Computed values

compound	case	theory	remark	interatomic distance between bonded Al and C atoms [Å]	shortest Al–Pd_surf bond distance [Å]	d_max(Al–Pd_surf) [Å]	z − z(top heavy atom of the adsorbate-free surface) [Å]
adsorbate-free Pd(111)	Al atom (in C2H5Al; bonded to C, and to 3 Pd of the surface) of reacted AlEt3 (split into C2H5Al (on Pd) and 2 × C2H5 (on Pd)), areal coverage of 0.95 per square nanometer	r2SCAN+rVV10	other products may be lower	1.96	2.36	2.41	1.8